According to RPBE + dilute-defect thermodynamics with r2SCAN vibrations, Al vacancy in Al3Ni [Pnma] (site of multiplicity 4 and symmetry .m.) (remark: the same calculation in r2SCAN missed its lab check on diffusion in compounds) has a base-10 logarithm of the equilibrium number of defects per lattice site at 400 °C in the stoichiometric compound of -9.6, a log10 of the equilibrium defect concentration per lattice site at 400 °C with 0.2 at.% excess Al of -11.0 and a log10 of the equilibrium defect concentration per lattice site at 400 °C with 0.2 at.% excess Ni of -8.6.
According to r2SCAN, the Mn interstitial in Ti [P6<sub>3</sub>/mmc] has a local magnetic moment on Mn of 0.0 Bohr magnetons, a trace of the relaxation volume tensor of 13.1 Å³ and a shortest Mn-Ti interatomic distance of 2.05 Å.
At the r2SCAN level, an O atom (bonded to 1 In, 1 Ga and 2 Zn; 3.05 Å from the defect) at interstitial H (charge -1; as H on metal; nearest metals Zn at 1.6 Å, Zn at 1.8 Å, Ga at 2.6 Å, Zn at 2.7 Å and In at 3.2 Å) in amorphous InGaZnO4 (remark: such values missed their lab check; a learned potential made the glass; usually not the lowest form at this charge) shows a ¹⁷O quadrupolar coupling constant C_Q of 2.82 MHz and a quadrupolar asymmetry of 0.49.
At the r2SCAN level, Sn<sub>4</sub>Pd [Ccce] (r2SCAN-relaxed structure, c < a < b) shows a (ρ₀λ)_a, constant mean free path of 18.2 ×10⁻¹⁶ Ω m², a resistivity–mean free path product for transport along b, constant-λ approximation of 21.3 ×10⁻¹⁶ Ω m², a product of bulk resistivity and electron mean free path for current along c, with constant mean free path of 18.6 ×10⁻¹⁶ Ω m² and a ratio λ/⟨σ⟩ of mean free path to direction-averaged conductivity (constant λ) of 19.3 ×10⁻¹⁶ Ω m².
At the HISS level, a N substitutional on Si in zinc-blende Si<sub>0.5</sub>Ge<sub>0.5</sub> [F-43m] (atomically ordered alloy, net magnetization 1 μB/cell (q = 0), 0 μB/cell (q = -1), metastable structure at q = -1) (remark: the same atoms are lower as another defect; such values missed their lab check) shows a reorganisation energy λ for q = 0, starting at the q = -1 equilibrium geometry of 0.04 eV, a Huang-Rhys parameter for charge state 0, from the relaxed geometry of charge state -1 of 1.3, an effective phonon frequency ħΩ for charge state 0 in the 0/-1 configuration coordinate diagram of 28 meV, a reorganisation energy λ for q = -1, starting at the q = 0 equilibrium geometry of 0.04 eV, a Huang-Rhys parameter for charge state -1, from the relaxed geometry of charge state 0 of 1.3 and an effective phonon frequency ħΩ for charge state -1 in the 0/-1 configuration coordinate diagram of 28 meV.
According to r2SCAN+rVV10, lone rhodium atom on a free-standing one-layer 1H-MoSe<sub>2</sub> membrane with one vacant Se column (two Se atoms missing) (remark: this method missed its lab check) has an E<sub>b</sub> at the lowest-energy site, relative to the free atom (positive = bound) of 4.60 eV, a most favorable site energy measured from bulk rhodium of 1.19 eV and an energy of the lowest-energy site referenced to the adatom on the pristine sheet of -1.90 eV.
At the ωB97M-V//ωB97X-D3(BJ) level, gaseous MoCl4Br (name: bromotetrachloromolybdenum) shows an energy of the relaxed cation relative to the cation at the neutral geometry of -0.11 eV and a ΔE<sub>relax</sub> (anion, neutral geometry → anion geometry) of -0.42 eV.
According to ωB97M-V/SMD//B3LYP-D4, the Si(OSiH<sub>3</sub>)<sub>2</sub>(OH)-OSiH<sub>3</sub> cluster model of SiO<sub>2</sub> at the second transition state of H<sub>2</sub>SO<sub>4</sub>-mediated Si–O bond hydrolysis in water (3 further explicit waters, etchant at 1 mol/L, its parts already together, associative path; at this point: H transfer) has a WBI of the Si–O bond to the leaving group of 0.46, an intrinsic atomic orbital (IAO) charge on the Si center of 1.88 e and a leaving O atom charge (IAO) of -0.90 e.